Computed values

crystal, space group, system, theory, result
ordered Hf0.5Ti0.5Si2, No. 12, "(001)-oriented surface, thickness t = 14.5 Å", PBE, mean distance to the nearest neighbour 2.510 Å; distance between the film's outermost nuclei 12.78 Å; shortest distance between two atoms 2.357 Å
tetragonal MoO2, -, "(100)-oriented surface, thickness t = 4.6 Å", PBEsol, mean distance to the nearest neighbour 1.892 Å; distance between the film's outermost nuclei 4.277 Å; shortest distance between two atoms 1.887 Å
InSe, No. 160, "2D form, number of layers: 2", PBE+D3(BJ), mean distance to the nearest neighbour 2.656 Å; height between the outermost atoms 13.70 Å; mean spacing of the layers 8.324 Å
BaSnS2, P21/c, "(010) surface, 6.0 Å film", PBEsol, mean distance to the nearest neighbour 2.671 Å; distance between the film's outermost nuclei 3.066 Å; shortest distance between two atoms 2.541 Å
TiIrO4, -, "film with its surfaces parallel to the (100) planes, approximately 10 Å in thickness, {110}-oriented in the parent tetragonal frame, sulfur in place of the outermost oxygen", PBEsol, mean distance to the nearest neighbour 1.997 Å; height between the outermost atoms 10.07 Å; distance from a replaced site to the nearest atom of the rest of the film 2.387 Å
Ta2Ga3, No. 83, "(100)-oriented surface, thickness t = 9.5 Å", PBEsol, mean distance to the nearest neighbour 2.661 Å; distance between the film's outermost nuclei 8.043 Å; shortest distance between two atoms 2.583 Å
α-SrSi2, -, "(001)-oriented surface, thickness t = 6.5 Å", r²SCAN, mean distance to the nearest neighbour 2.625 Å; distance between the film's outermost nuclei 5.188 Å; shortest distance between two atoms 2.335 Å
Pd2InSb, No. 31, "(100)-oriented surface, thickness t = 3.9 Å", PBEsol, mean distance to the nearest neighbour 2.633 Å; distance between the film's outermost nuclei 3.107 Å; shortest distance between two atoms 2.612 Å
β-Sn3N4, -, "(0001)-oriented surface, thickness t = 6.9 Å", PBE, mean distance to the nearest neighbour 2.016 Å; distance between the film's outermost nuclei 5.977 Å; shortest distance between two atoms 1.979 Å
ZnBi, No. 61, "(001)-oriented surface, thickness t = 12.3 Å", LDA, mean distance to the nearest neighbour 2.613 Å; distance between the film's outermost nuclei 10.24 Å; shortest distance between two atoms 2.492 Å
Ta2ZrN3, No. 189, "(10-10)-oriented surface, thickness t = 4.6 Å", PBE, mean distance to the nearest neighbour 2.002 Å; distance between the film's outermost nuclei 3.918 Å; shortest distance between two atoms 1.929 Å
BaRh2AsP, No. 107, "(100)-oriented surface, thickness t = 7.9 Å", PBEsol, mean distance to the nearest neighbour 2.511 Å; distance between the film's outermost nuclei 6.903 Å; shortest distance between two atoms 2.249 Å
TiCoCuAl, No. 25, "(110)-oriented surface, thickness t = 8.7 Å", r²SCAN, mean distance to the nearest neighbour 2.403 Å; distance between the film's outermost nuclei 6.828 Å; shortest distance between two atoms 2.345 Å
NbW3S8, Cm, "sheet, 2 layers", PBE+D3(BJ), mean distance to the nearest neighbour 2.410 Å; height between the outermost atoms 9.108 Å; mean spacing of the layers 5.938 Å
ordered Sc0.75In0.25N, No. 166, "(11-20)-oriented surface, thickness t = 4.8 Å", PBEsol, mean distance to the nearest neighbour 2.174 Å; distance between the film's outermost nuclei 3.323 Å; shortest distance between two atoms 2.065 Å
K3P, P63/mmc, "(0001) surface, 20.3 Å film", PBE, mean distance to the nearest neighbour 3.339 Å; distance between the film's outermost nuclei 18.72 Å; shortest distance between two atoms 3.300 Å
FePtNi2, No. 187, "(11-20)-oriented surface, thickness t = 5.3 Å", PBE, mean distance to the nearest neighbour 2.466 Å; distance between the film's outermost nuclei 4.110 Å; shortest distance between two atoms 2.407 Å
ordered Ti0.5Zr0.5N, No. 123, "(110)-oriented surface, thickness t = 11.0 Å", r²SCAN, mean distance to the nearest neighbour 2.162 Å; distance between the film's outermost nuclei 9.001 Å; shortest distance between two atoms 2.048 Å
NiAl4, No. 87, "(110)-oriented surface, thickness t = 8.6 Å", PBEsol, mean distance to the nearest neighbour 2.451 Å; distance between the film's outermost nuclei 7.670 Å; shortest distance between two atoms 2.428 Å
Ga3NPAs, No. 156, "(11-20)-oriented surface, thickness t = 5.6 Å", PBE, mean distance to the nearest neighbour 2.169 Å; distance between the film's outermost nuclei 4.644 Å; shortest distance between two atoms 1.888 Å
wurtzite CdS, No. 186, "(11-20)-oriented surface, thickness t = 4.2 Å", PBE, mean distance to the nearest neighbour 2.474 Å; distance between the film's outermost nuclei 2.408 Å; shortest distance between two atoms 2.474 Å
Cd4SSe3, Cm, "(010) surface, 6.4 Å film", PBEsol, mean distance to the nearest neighbour 2.539 Å; distance between the film's outermost nuclei 4.639 Å; shortest distance between two atoms 2.446 Å
CsCl-type CoGa, -, "(110)-oriented surface, thickness t = 8.1 Å", PBE, mean distance to the nearest neighbour 2.463 Å; distance between the film's outermost nuclei 6.506 Å; shortest distance between two atoms 2.423 Å
GeBi2I2, No. 166, "2D form, number of layers: 2", PBE+D3(BJ), mean distance to the nearest neighbour 3.059 Å; height between the outermost atoms 17.84 Å; mean spacing of the layers 10.51 Å